Simulation summary

Ta5W3 intermetallic [P4/mmm], (110) surface plane, film thickness 9.1 Å / r²SCAN / density of states N(E) averaged over approximately E_F ± 0.2 eV 0.882 states/eV per atom
HfZrNb2Sn2 intermetallic [I4mm], (100) surface plane, film thickness 4.0 Å / r2SCAN+SOC / density of states N(E) averaged over approximately E_F ± 0.2 eV 1.298 states/eV per atom